According to r2SCAN+U, CoBa2TeO6 in Fm-3m has a ρ_calc of 6.82 g/cc and an energy relative to competing phases of -61 meV atom⁻¹.

At the r2SCAN level, Bi3PdZr5 in P63/mcm shows a ρ_calc of 9.84 g/cc, an energy relative to competing phases of -32 meV atom⁻¹, a cohesive energy of the solid of 4.93 eV atom⁻¹ and an electronic density of states at the Fermi level N(EF) of 0.62 per eV per atom.

At the r2SCAN level, GaPd2Y in Pnma shows a ρ_calc of 8.47 g/cc, an energy relative to competing phases of -14 meV atom⁻¹, a cohesive energy of the solid of 4.71 eV atom⁻¹ and an electronic density of states at the Fermi level N(EF) of 0.57 per eV per atom.

According to r2SCAN+rVV10, Na3VO3S in R3c has a ρ_calc of 2.66 g/cc, an energy relative to competing phases of -12 meV atom⁻¹ and a cohesive energy of the solid of 4.61 eV atom⁻¹.

At the r2SCAN+rVV10 level, PbInBaH in P3m1 shows a ρ_calc of 7.07 g/cc, an energy relative to competing phases of 4 meV atom⁻¹ and a cohesive energy of the solid of 3.13 eV atom⁻¹.

According to r2SCAN+rVV10, Si2O3F2 in Fdd2 has a ρ_calc of 2.39 g/cc and a cohesive energy of the solid of 6.02 eV atom⁻¹.

At the r2SCAN level, cubic GaKRb2F6 shows a ρ_calc of 3.85 g/cc, an energy relative to competing phases of -17 meV atom⁻¹ and a cohesive energy of the solid of 4.11 eV atom⁻¹.

At the rev-vdW-DF2 level, Ga2CaSe2Br2 in P3m1 shows a ρ_calc of 4.25 g/cc and an energy relative to competing phases of 33 meV atom⁻¹.

According to r2SCAN, NbTa6Sb in Pm-3 has a ρ_calc of 14.63 g/cc, a cohesive energy of the solid of 7.18 eV atom⁻¹ and an electronic density of states at the Fermi level N(EF) of 0.431 per eV per atom.

According to r2SCAN, InCu2Y2 in P4/mbm has a ρ_calc of 6.61 g/cc, an energy relative to competing phases of -25 meV atom⁻¹, a cohesive energy of the solid of 4.12 eV atom⁻¹ and an electronic density of states at the Fermi level N(EF) of 0.80 per eV per atom.

According to r2SCAN+rVV10, Y2CaTe3 in Immm has a ρ_calc of 5.62 g/cc, an energy relative to competing phases of 36 meV atom⁻¹, a cohesive energy of the solid of 4.73 eV atom⁻¹ and an electronic density of states at the Fermi level N(EF) of 0.43 per eV per atom.

According to r2SCAN, NaYCr2O8 in I-4m2 has a ρ_calc of 3.62 g/cc, an energy relative to competing phases of -32 meV atom⁻¹ and a cohesive energy of the solid of 5.31 eV atom⁻¹.